## monoclinic NaOH, (001) in-plane biaxial strain of +2%, no out-of-plane cell relaxation
PBEsol results
min. optical phonon freq. at Γ (imag. as negative): -361.0 cm^-1
direction-averaged optical dielectric constant: 2.431
mean long-wavelength refractive index: 1.559
experiment: unstrained NaOH (orthorhombic, Cmcm): refractive index = 1.472 (at 589 nm, greatest principal value)

## V5SnN6 (C2/m, #12)
PET-OMat-S (machine-learned potential) results
min. optical phonon freq. at Γ (imag. as negative): -190.3 cm^-1

## AuZn (Fd-3m, #227)
PET-OMat-S (machine-learned potential) results
min. optical phonon freq. at Γ (imag. as negative): 88.34 cm^-1

## hexagonal-diamond Ge (P63/mmc)
GFN1-xTB (tight binding) results
min. optical phonon freq. at Γ (imag. as negative): 48.79 cm^-1

## KMgScN2 (P-4m2, #115), +2.4% uniaxial deformation along [001], cell otherwise fixed
PBE+rVV10L results
min. optical phonon freq. at Γ (imag. as negative): 48.27 cm^-1

## GaAlAsSb (R3m, #160)
LDA results
min. optical phonon freq. at Γ (imag. as negative): 50.36 cm^-1

## chalcopyrite ZnGeAs2
PET-OMat-S (machine-learned potential) results
min. optical phonon freq. at Γ (imag. as negative): 70.38 cm^-1

## Cs2CuInI6 (Fm-3m, #225)
r²SCAN results
min. optical phonon freq. at Γ (imag. as negative): -64.29 cm^-1

## Ca2ZrSnO6 (P4/mmm, #123)
revPBE results
min. optical phonon freq. at Γ (imag. as negative): -144.3 cm^-1

## HfTiO4 (Cmmm, #65)
PBEsol results
remark: doubtful
min. optical phonon freq. at Γ (imag. as negative): -152.3 cm^-1

## Ag3In (P-3m1, #164), +2.4% isotropic strain within the (0001) plane
PBEsol results
min. optical phonon freq. at Γ (imag. as negative): 51.97 cm^-1

## Ga3AlAs4 (P-4m2, #115), -1% isotropic strain within the (001) plane
PET-OMat-S (machine-learned potential) results
min. optical phonon freq. at Γ (imag. as negative): 63.99 cm^-1

## ScInN2 (R-3m), -0.75% uniaxial strain along [0001]
PBEsol results
min. optical phonon freq. at Γ (imag. as negative): 136.7 cm^-1
direction-averaged optical dielectric constant: 9.089

## Ga3B3As2Sb4 (Cm, #8)
PET-OMAD-S (machine-learned potential) results
min. optical phonon freq. at Γ (imag. as negative): 51.73 cm^-1

## TaNbRh6 (P4/mmm, #123)
PET-OMat-S (machine-learned potential) results
min. optical phonon freq. at Γ (imag. as negative): 116.9 cm^-1

## wurtzite GaAs, -1.2% isotropic strain within the (0001) plane
PBE results
min. optical phonon freq. at Γ (imag. as negative): 55.65 cm^-1

## CuFeP (P-62m, #189)
SevenNet-l3i5 (machine-learned potential) results
min. optical phonon freq. at Γ (imag. as negative): -105.4 cm^-1

## SrCu2P2O6 (I4/mcm)
MACE-MPA-0 (machine-learned potential) results
min. optical phonon freq. at Γ (imag. as negative): -636.0 cm^-1

## Pb2BiVO6 (P4/mmm, #123)
MACE-MPA-0 (machine-learned potential) results
remark: not the ground state
min. optical phonon freq. at Γ (imag. as negative): -147.8 cm^-1

## wurtzite GaN (P63mc), on the lattice of AlN
PBEsol results
min. optical phonon freq. at Γ (imag. as negative): 130.0 cm^-1
direction-averaged optical dielectric constant: 5.437
mean long-wavelength refractive index: 2.332
extraordinary minus ordinary refractive index: 0.019
experiment: unstrained GaN (P63mc): electronic permittivity = 5.3; unstrained GaN (wurtzite, P63mc): refractive index = 2.5

## TiMoAl6 (C2/m, #12)
PET-OMat-S (machine-learned potential) results
min. optical phonon freq. at Γ (imag. as negative): 166.3 cm^-1

## Li2CuAs (Fm-3m, #225)
SevenNet-0 (machine-learned potential) results
min. optical phonon freq. at Γ (imag. as negative): 30.43 cm^-1

## PbHgS2 (R-3m, #166), at a pressure of 2 GPa
LDA results
min. optical phonon freq. at Γ (imag. as negative): 64.16 cm^-1

## Ta4Co7Ni (C2/m, #12)
EAM (force field) results
min. optical phonon freq. at Γ (imag. as negative): 62.76 cm^-1